According to r2SCAN ΔSCF on r2SCAN+rVV10 geometries, a surface Al atom (bonded to 4 O, and to Cl of the adsorbate; 3.1 Å below the adsorbate-free surface's top heavy atom) beside reacted HfCl4 (split into Cl3Hf (on F and O) and Cl (on Al)) on am-Al<sub>2</sub>O<sub>3</sub> with a surface F concentration of 7.2 at./nm² (coverage = 0.90/nm2) (remark: its lab check passed, but had no case like this; one small patch, and a learned potential made the glass; the surface is metastable, as it has a lower form; other products may be lower) has an Al 2p3/2 chemical shift referenced to the substrate's own Al 2p3/2 line of -0.32 eV, an Al 2p3/2 core-level shift excluding final-state screening, relative to the same line of the substrate of -0.28 eV and an Al 2p3/2 final-state shift vs. the substrate line of -0.04 eV.